DFT results

With r2SCAN+rVV10, we obtain for PSe (space group P21/c) a P rms displacement from equilibrium along a, ⟨u_a²⟩^(1/2), at 298 K of 0.196 angstrom, an rms displacement of P along the b axis at 298 K of 0.130 angstrom, an rms thermal displacement of P atoms parallel to c at 298 K of 0.157 angstrom, a Se rms displacement from equilibrium along a, ⟨u_a²⟩^(1/2), at 298 K of 0.191 angstrom, an rms displacement of Se along the b axis at 298 K of 0.146 angstrom and an rms thermal displacement of Se atoms parallel to c at 298 K of 0.173 angstrom.
With DFT (r2SCAN), we obtain for Ta₃Se₄ (space group P6₃/m) an rms thermal displacement of Ta atoms parallel to c at 298 K of 0.071 angstrom, an rms vibrational amplitude of tantalum in a direction perpendicular to c at 298 K of 0.066 angstrom, an rms thermal displacement of Se atoms parallel to c at 298 K of 0.068 angstrom and an rms vibrational amplitude of selenium in a direction perpendicular to c at 298 K of 0.075 angstrom.